Calculated properties

| compound | space group | case | theory | remark | result |
|---|---|---|---|---|---|
| ordinary Si–Si bond with 2 extra Cl atoms near the SiO2/Si(001) interface, with the SiO2 nitrided | - | 1.2 Å into the Si from interface 1 | hybrid DFT (HSE06) | one site in one model; the passivant doesn't stay bonded at the defect; the defect moves or rebonds away from this site; this method missed its lab check | ε(0/-2) − E_VBM, Si 1.11 eV |
| gas-phase dissociation SbMe2(NHtBu) → SbMe(NHtBu) + CH3 | - | - | r²SCAN-D4//ωB97X-D3(BJ) | not checked against measurements | energy required to break the bond at T = 0 K 2.20 eV |
| ordered Hf0.5Zr0.5O2 | Pc, monoclinic | W–Al complex (W(Hf)–Al(Zr)), polar orthorhombic phase, Hf and Zr in alternate (001) planes, charge 0, spin 1/2, about C1 symmetry, nucleus: O with 1 W at 1.97 Å, 1 Hf at 2.19 Å and 1 Zr at 2.26 Å, 1.97 Å from the atom with the most spin | DD-PBE0 on HSE06 geometries | - | ¹⁷O A_iso 1.01 MHz; ¹⁷O dipolar hyperfine coupling T (A∥ = a_iso + 2T) -5.66 MHz; ¹⁷O NQCC 2.96 MHz; site spin magnetisation (Voronoi-cell integration) 0.041 electrons |
| Sc-substituted polar orthorhombic HfO2 with Sc on 6.25% of cation sites and 1.56% of the O sites vacant to compensate it | - | (111) film at -2% biaxial strain, one quasi-random Hf30Sc2O63 cell, uniform polarization reversal with oxygen crossing the cation planes, through Pbcm | DFT (PBEsol) | the same calculation in r2SCAN+rVV10 missed its lab check; real films switch at far lower fields | forward intrinsic coercive field (maximum-slope estimate from the switching path) 19.1 MV/cm; backward-switching intrinsic E_c, from the steepest gradient of the energy–polarization path 20.4 MV/cm |
| amorphous SiO2 on amorphous InGaZnO4 | - | O atom (bonded to 1 Ga at 1.85 Å, 1 Zn at 1.92 Å and 1 In at 2.12 Å; 2.8 Å from the defect's centre; 4.1 Å into the amorphous InGaZnO4 from the interface) at an O vacancy (charge +2; 2.2 Å into the amorphous InGaZnO4 from the interface) in a stack | PBEsol ΔSCF on HSE06 geometries | atoms' shifts narrowly missed their lab check; one small model of the interface; includes a wider rearrangement of the stack; an unsure alignment; the defect has rebonded away from its first site | ΔBE (O 1s, same atom, with defect minus without) -0.28 eV; initial-state contribution to the O 1s core-level shift relative to the same atom without the defect -0.34 eV; final-state (screening) contribution to the O 1s binding energy shift relative to the same atom in the defect-free structure 0.06 eV |
| reactant complex of the gas-phase protolysis Nb((CH3)3CN)(N(CH3)2)3 + N2H4 → Nb((CH3)3CN)(N(CH3)2)2(NH2NH) + HN(CH3)2 | - | singlet | ωB97X-D3(BJ) | - | r(H–N) for the bond made in the reaction 2.13 angstrom; H-N Mayer bond order (bond formed by the reaction) 0.03 |
| ZrB2 | P6/mmm | K migration by the vacancy mechanism, on Zr's site, paired with a vacancy of Zr | optB86b-vdW on r²SCAN geometries | not checked against measurements; activation energies built on it missed their lab check | migration barrier within the (001) plane 4.94 eV; upper bound on the barrier to 3D long-range migration, E_m 8.15 eV; energy of the highest solute–vacancy exchange transition state above the lowest-energy solute–vacancy pair 1.73 eV |
| Si(111), with one H on each top Si atom, then modified (H replaced by I: 2.6 per nm²) | - | recoil ejection of I from the surface, kick along the outward normal to the I atom, which has 1 I-Si bond to the surface and is outermost, 1.15 nm² cell at 0 K | DFT (r2SCAN) | Bader's method divides the host's own bonds unreliably | average QTAIM charge of the Si atoms directly bonded to it before the impulse 0.26 e |
| a-Ga2O3 | - | O atom (bonded to 3 Ga at 1.85 to 1.92 Å), defect-free, quenched sample 5 | DFT (r2SCAN) | such values missed their lab check; a learned potential made the glass | C_Q(¹⁷O) 5.73 MHz; EFG tensor asymmetry 0.60 |
| tantalum monoarsenide | I41md, tetragonal | suspended (001)-oriented film, 1.17 nm in thickness,, 8 atomic layers, unlike faces with the top one Ta-terminated, with 8.4 N atoms/nm² adsorbed in an ordered layer on the top face | DFT (r2SCAN) | - | geometry-optimised interlayer separation (layers 1 and 2 from the top) 1.237 angstrom; geometry-optimised interlayer separation (layers 2 and 3 from the top) 1.902 angstrom; geometry-optimised interlayer separation (layers 3 and 4 from the top) 0.987 angstrom |
| B1 magnesium monoxide | - | Na–Ga complex (Na(Mg)–Ga(Mg)), charge -1, spin 1/2, about C2v symmetry, nucleus: Ga with 6 O at 2.08 to 2.29 Å, part of the defect and with the most spin | DD-PBE0 on HSE06 geometries | this charge is never the stable one | site spin magnetisation (Voronoi-cell integration) 0.406 electrons |
| Ti(N(CH3)2)3Cp adsorbed on Si-terminated C54-TiSi2(111) precovered with 8.8 Cl per nm² | - | 1.82 nm² cell | RPBE//rev-vdW-DF2 | the same calculation in rev-vdW-DF2 missed its lab check on clean surfaces; may include a further rebuilding of the surface | formation energy relative to gas-phase Ti(N(CH3)2)3Cp 0.37 eV |
| cuprite dicopper oxide | - | substitutional Re impurity at the Cu site, with the pure elements as reservoirs | rev-vdW-DF2 with HSE06 band edges | not checked against measurements | defect formation energy E^f for a mid-gap Fermi level 3.55 eV; energetically most favorable charge state, Fermi level halfway between VBM and CBM 1 e |
| substitutionally H-doped Zn2SnO4 (P4122) (3.12% of O sites, 1.5×10²¹ cm⁻³) | - | periodic array of neutral dopants, site beside 3 Zn and 1 Sn, at the undoped r2SCAN lattice, site symmetry 1, no spin-orbit coupling | HSE06 on r²SCAN geometries | not checked against measurements | Fermi energy referenced to the CBM (RBA, dopant-free host, same electron density) 1.385 eV; D(E_F) for rigid bands of the pure host at matched electron density 2.2e+21 per eV per cm³ |
| bixbyite indium sesquioxide | - | Zn–N complex (Zn(In)–N(O)), in its lowest form at each charge | DD-r²SCAN | not checked against measurements | relaxation volume in charge state +3 with the Fermi level at the valence band maximum 10.1 Å^3; relaxation volume for q = +3, E_F at the CBM 27.2 Å^3 |
| β-Si3N4(0001) with a mixed termination of 6.0 NH and 6.0 Cl per nm² | - | etch step (*N)2(*NH)SiCl + HF(g) + H2O(g) → (*N)2(*NH)SiF + HCl(g) + H2O(g) (HF replacing Cl, with H2O as the proton's relay), 1.50 nm² cell | HSE06-D3(BJ)//r²SCAN+rVV10 | not checked against measurements | energy change on co-adsorbing the two unreacted molecules (negative means bound) -0.63 eV; relative energy of the separated products (separated reactants = 0) -0.46 eV; E(adsorbed products) − E(separated reactants) -1.13 eV; total desorption energy of the two gaseous products 0.68 eV |
| Ag at the (11-21)[1-100] symmetric tilt grain boundary in hcp Ru | - | 1.19 solute atoms per nm² | RPBE | the same calculation in r2SCAN missed its lab check | lowest segregation energy E_seg,min with respect to the most stable solute site in bulk Ru (negative if bound) -0.46 eV |
| reaction 5 TaI5(g) + 6 NH3(g) → Ta5N6(s) + 9 H2(g) + 25/2 I2(g) | - | - | rev-vdW-DF2 | this method missed its lab check, putting depositions too far uphill | reaction energy (electronic) 8.08 eV; Gibbs free energy of reaction at 200 °C and 1 bar partial pressure of each gas 0.77 eV; Gibbs free energy of reaction at 300 °C and 1 bar partial pressure of each gas -0.31 eV; Gibbs free energy of reaction at 400 °C and 1 bar partial pressure of each gas -1.39 eV |
| a shorted capacitor of polar (Pca21) ZrO2 (001) between W(110) electrodes | - | 8 cation planes thick, bcc W strained to fit the film, abrupt single-domain model, polarization counted from cubic fluorite, with 1/2 O removed and 1/2 N added for each outermost cation at its top interface, at the bottom electrode | TASK on r²SCAN+rVV10 geometries | the same calculation in r2SCAN+rVV10 missed its lab check; includes any change in the interface's bonding | change in electron Schottky barrier height on polarization reversal (P away from minus toward the electrode) -0.40 eV |
| gas-phase ion-pair formation e⁻ + LaCp2(SiH3) → LaCp(SiH3)⁺ (rearranged) + Cp⁻ + e⁻ | - | - | B2GP-PLYP-D3(BJ)//ωB97X-D3(BJ) | not checked against measurements | thermochemical threshold at 0 K 7.66 eV |
| gaseous NMe3 | - | name: trimethylamine | binary-encounter-Bethe (BEB) theory on G0W0 levels//ωB97X-D3(BJ) | not checked against measurements | σ_ion (total, electron impact, 70 eV) 11.7 Å²; σ_ion (total, electron impact, 100 eV) 11.4 Å²; σ_ion (total, electron impact, 200 eV) 9.03 Å²; σ_ion (total, electron impact, 500 eV) 5.28 Å²; σ_ion (total, electron impact, 1000 eV) 3.20 Å² |
| rhodium aluminide | Pm-3m, cubic | vacancy-assisted Ir migration, on Rh's site, paired with a vacancy of Rh | DFT (r2SCAN) | - | net Bader charge of the Ir atom in the transition state -2.22 e; m_Ir at the TS 0 μ_B; defect relaxation volume in the saddle-point configuration 3.4 Å^3; shortest Ir-Al interatomic distance at the saddle point 2.34 angstrom |
| Σ3 (112)[1-10] symmetric tilt CSL boundary in CsCl-type IrAl with Ir substituted by Sn | - | one solute atom per 0.88 nm² | DFT (PBEsol) | not checked against measurements | Rice-Wang change in work of separation per solute atom, solute at its most stable site on either fracture surface (negative if embrittling) -4.51 eV |
| bare Pt(111) | - | reaction H2O → OH* + H* (dissociative adsorption), 1.07 nm² cell | RPBE//r²SCAN+rVV10 | r2SCAN+rVV10 missed its lab check on barriers; its electronic state is in doubt | activation energy from the adsorbed state 0.98 eV; transition-state energy relative to the separated reactants 1.03 eV; E_a,rev 0.20 eV; energetic span δE, max(E_j − E_i) with state j after state i 1.03 eV |